DFT results

Y2PdGe(100) slab (P2_1/m), 10.8 Å thick layer
functional: HSEsol
density of states N(E) averaged over approximately EF ± 0.2 eV: 0.159 states/eV per atom

IrO2 (Pa-3), Br substituting for O, 6.25% Br
functional: DFT-PBEsol
density of states N(E) averaged over approximately EF ± 0.4 eV: 0.624 states/eV per atom